DFT results

According to r2SCAN, vanadium at the scandium position (next to 2 C and 1 N) in Sc$_{4}$CNSe$_{2}$ (space group P2/m, #10) (1 of 16 replaced) has a substitutional energy of 1.84 eV.
At the PET-MAD-S 1.6 (machine-learned potential) level, Y3Sn4 (space group Cmcm) shows a formation enthalpy of -0.76 eV/atom.
According to r2SCAN, platinum at the palladium position in SrMgPdSi$_{2}$ (space group I-4m2, #119) (1 of 5 replaced) has a N(E) within ~0.4 eV of E$_{F}$ of 0.327 states/eV per atom.
According to PBEsol, platinum at the beryllium position in orthorhombic BeSiN$_{2}$ (1 of 8 replaced) has a total spin magnetic moment of the cell of 2 Bohr magnetons and a largest local spin magnetic moment μ$_{spin}$ of 0.791 Bohr magnetons.